Calculated properties

HSE06 run on zinc-blende AsGa in #216, complex of selenium incorporated on the arsenic sublattice and a vacant gallium site (SeAs–VGa), charge -1, spin 1/2, about Cs symmetry, nucleus: As with 4 Ga at 2.45 to 2.47 Å, 4.16 Å from the atom with the most spin, mean of 2 alike (remark: probably depends on the cell's size; rough, as it's sensitive to the k-mesh) finished: CQ(⁷⁵As) = 9.84 MHz, quadrupole asymmetry parameter = 0.11
r²SCAN+rVV10 + SOC run on F on S's site in free-standing monolayer SnS (puckered) (remark: one charge is never the lowest in HSE06 (negative U); such values missed their lab check) finished: (+1/0) charge transition level above the VBM = 1.34 eV, (+1/0) charge transition level below the CBM = 0.45 eV, vacuum-aligned ε(+1/0) = -3.62 eV, (0/-1) charge transition level above the VBM = 1.25 eV, (0/-1) charge transition level below the CBM = 0.54 eV, vacuum-aligned ε(0/-1) = -3.71 eV
RPBE//rev-vdW-DF2 run on the reaction cyclo[CCHCHCHCH]* + O* → cyclo[CCCHCHCH]* + OH* on Rh(100) (remark: not checked against measurements) finished: ΔE_rxn (species adsorbed separately) = -0.07 eV
PBEsol ΔSCF on r²SCAN+rVV10 geometries run on Ir(111) (clean surface), F atom (bonded to Ta, and to Ir of the surface; one of 2 alike) of intact adsorbed TaF5, coverage 0.98 × 10¹⁴ cm⁻² (remark: its lab check passed, but had no case like this) finished: F 1s BE (vs. EF, one-point calibration to experiment) = 684.02 eV
rev-vdW-DF2//r²SCAN+rVV10 run on otherwise H-terminated Ge(001)-(2×1), reaction SnCl2(g) → SnCl2* (addition to dangling bonds; the Sn atom bridges the two sites) at the two atoms of one dimer (bare Ge and bare Ge), slab model with a 2.56 nm² lateral cell (remark: not checked against measurements; one of the step's bonds has already formed) finished: E_ads before reaction (negative = bound) = -1.55 eV
r²SCAN+rVV10 run on hydroxylated α-Al₂O₃(0001) (15.3 bridging OH/nm²), band of the antisymmetric C-H stretch of CH2 bonded to C and Ru (2 modes per cell) at the reacting site after the step Ru(dmbd)(CO)3 → Ru(dmbd)(CO)2* + CO (dmbd = 2,3-dimethylbutadiene), computational cell 1.4 nm² in area (remark: such values missed their lab check in r2SCAN+rVV10; the product may have lower forms) finished: lower end of the band's harmonic frequency range = 3146 cm^-1, maximum harmonic wavenumber among the band's modes = 3152 cm^-1
optB88-vdW on rev-vdW-DF2 geometries run on pristine MgO(100), ordered monolayer of the thiol C18H38S (R-SH → RS* + H*, R = octadecyl, H* on a surface anion), Γ = 3.25 molecules nm⁻², 2/cell (remark: this kind of calculation missed its lab check; such changes were mostly too negative; protons moved, so the layer isn't quite the equation's product) finished: work function shift relative to the uncoated surface, from the vacuum potential step in the absence of band bending = 0.58 eV
PBEsol on rescaled r²SCAN geometries run on HfN in #225, unsupported (111) film with a thickness of 2.99 nm, made, 23-atomic-layer slab with two Hf-terminated surfaces (remark: not checked against measurements) finished: excess energy with respect to bulk at 0 K with metallic hafnium as the reference for surplus atoms = 0.100 eV atom⁻¹, surface energy per nominal area at 0 K (excess atoms referenced to Hf metal) = 2.11 J/m²